Calculated properties

Formula & Symmetry & System & Theory & Remark & Result \\
\hline
gaseous Zr(NHMe)(NMe2)3 & - & name: tris(dimethylamido)(methylamido)zirconium & ωB97X-D3(BJ) & - & Hirshfeld charge q(Zr) 0.68 e; Hirshfeld partial charge on the NHCH3 group -0.19 e; lowest net charge (Hirshfeld) on an individual dimethylamide ligand -0.18 e; maximum dimethylamido ligand charge (Hirshfeld) -0.15 e \\
short-circuited TaN(111)/Hf$_{0.5}$Zr$_{0.5}$O$_{2}$(001)/TaN(111) capacitor with a polar Pca2_1 film and Ta-terminated electrodes & - & 8 cation planes across the film, ordered alloy, misfit taken up by straining the rock-salt TaN, abrupt single-domain approximation, P measured from cubic fluorite, 1/2 F inserted per terminal cation at the top interface, upward polarization & PBEsol on r2SCAN+rVV10 geometries & not checked against measurements; an electrode reconstructed; an electrode reconstructed in the reference capacitor & n-type Schottky barrier shift at the top interface with respect to the stoichiometric case -0.87 eV \\
short-circuited TiN(111)/ZrO$_{2}$(001)/TiN(111) capacitor with a polar Pca2_1 film and Ti-terminated electrodes & - & 8 cation planes thick, rock-salt TiN strained to fit the film, abrupt single-domain model, polarization counted from cubic fluorite, with 1/2 O added for each outermost cation at its top interface, at the bottom electrode & PBEsol with a finer k-mesh on r2SCAN+rVV10 geometries & the same calculation in r2SCAN+rVV10 missed its lab check; a band edge is near the Fermi level in r2SCAN+rVV10, so carriers may spill into the film; electrons in the film probably pin an interface's barrier; includes any change in the interface's bonding & ΔΦ$_{B}$ for electrons (P away from electrode − P toward electrode) 0.53 eV \\
amorphous SiO$_{2}$ surface with 1.4 free OH/nm² & - & etch step (*O)3Si(OH) + HF(g) + HF(g) → (*O)2SiF(OH) + *OH + HF(g) (HF breaking the Si-O back bond, with a second HF as the proton's relay), four-coordinate Si site, Si-O = 1.62/1.63/1.65/1.66 Å in the initial state, 1.66 Å bond dissociates, 1.45 nm² periodic cell & RPBE//r2SCAN+rVV10 & r2SCAN+rVV10 missed its lab check on barriers; a higher saddle may lie on the way; one patch of a glass that a learned potential made; one site of one small amorphous model; the barrier may be largely the molecule's release from another site; the surface is metastable, as it has a lower form & activation barrier relative to the adsorbed reactants 0.91 eV \\
GaN (wurtzite), Ca content 16.7% and Zr content 16.7% of cation sites & - & film orientation (0001), biaxial strain -2%, one Ga$_{32}$Ca$_{8}$Zr$_{8}$N$_{48}$ SQS, switching path: uniform, via layered hexagonal & DFT-r2SCAN & not checked against measurements & activation barrier for ferroelectric switching 397.7 meV per formula unit; energy of the polarization-reversed state with respect to the starting state, for a fixed dopant arrangement -1.9 meV per formula unit; c-axis spontaneous polarization, half the polarization change on switching 122.7 μC cm⁻² \\
ZnTe:Al (F-43m, [Al] = 1.1×10²¹ cm⁻³, 6.25% of the Zn sublattice) & - & neutral dopant superlattice, r2SCAN+rVV10 cell parameters of the undoped host & DFT-r2SCAN & the same calculation in HSE06 missed its lab check & relative SOC correction to m$_{opt}$ for the undoped host with rigid bands at the same electron concentration n 1 % \\
monoclinic hafnium oxide & #14 & Al–W complex (Al$_\text{Hf}$–W$_\text{Hf}$), charge 0, spin 1/2, about C1 symmetry, nucleus: O with 1 W at 1.96 Å and 2 Hf at 2.13 to 2.17 Å, 1.96 Å from the atom with the most spin & r2SCAN on HSE06 geometries & - & ¹⁷O NQCC -3.53 MHz; spin-up minus spin-down electron count in the atom's Voronoi cell 0.045 electrons \\
short-circuited TiN(111)/Hf$_{0.5}$Zr$_{0.5}$O$_{2}$(001)/TiN(111) capacitor with a polar Pca2_1 film and Ti-terminated electrodes & - & ordered-alloy film 8 cation planes thick, rock-salt TiN strained to match it, abrupt single-domain model, polarization from the cubic fluorite reference, top interface with Mo taking the metal sites of the electrode's first plane, P pointing toward the top interface & PBEsol on r2SCAN+rVV10 geometries & the same calculation in HSE06 missed its lab check & Schottky barrier for electrons Φ$_{Bn}$ (P away from the contact) 0.80 eV; Φ$_{n}$ (P pointing toward the interface) 1.69 eV; hole injection barrier at the electrode from which the polarization points away 3.26 eV; E$_{F}$ − E$_{V}$ at the interface that the polarisation points towards 2.37 eV \\